Computed values

r²SCAN+rVV10 predicts that LaRhGe3(100) surface (I4mm) (4.4 Å thick film) has a density of states within about 0.2 eV of the Fermi level of 0.642 states/eV per atom.
DFT (PBEsol) predicts that the (11-20) surface of CrP (P63/mmc) (9.1 Å film) (remark: doubtful) has a density of states within about 0.2 eV of the Fermi level of 0.865 states/eV per atom.
revPBE gives the (11-20) surface of FeCo3 (P-6m2) (3.7 Å film) a density of states within about 0.2 eV of the Fermi level of 1.135 states/eV per atom and a largest spin moment on one atom of 2.849 μB.
DFT (PBEsol) gives MnP-type nickel monosilicide(100) surface (Pnma) (7.7 Å thick film) a density of states within about 0.2 eV of the Fermi level of 0.548 states/eV per atom.
r2SCAN meta-GGA predicts that a film with its surfaces parallel to the (100) planes of ordered Hf0.5Zr0.5Si (slab thickness of about 11 Å, indexed in the ordered cell, Zr atoms nearest the surface replaced with Sc) has a density of states within about 0.2 eV of the Fermi level of 0.410 states/eV per atom.
DFT-LDA predicts that the (100) surface of FeNiB2 (Pmn21) (9.2 Å film) (remark: doubtful) has a density of states within about 0.2 eV of the Fermi level of 0.554 states/eV per atom.
DFT (PBE) predicts that NiCu2(010) surface (Immm) (5.4 Å thick film) (remark: doubtful) has a density of states within about 0.2 eV of the Fermi level of 0.977 states/eV per atom.
DFT-LDA predicts that the (10-10) surface of delta′-NbN (P63/mmc) (10.2 Å film) has a density of states within about 0.2 eV of the Fermi level of 0.505 states/eV per atom.